Calculated properties

[HSE06 + SOC] Bi3ScO6 [R-3], holes: Seebeck coefficient at 600 K and a carrier concentration of 1e+18 cm⁻³ = 729 μV K⁻¹, Seebeck coefficient at 600 K and a carrier concentration of 1e+19 cm⁻³ = 531 μV K⁻¹, Seebeck coefficient at 600 K and a carrier concentration of 1e+20 cm⁻³ = 333 μV K⁻¹, Seebeck coefficient at 600 K and a carrier concentration of 1e+21 cm⁻³ = 139 μV K⁻¹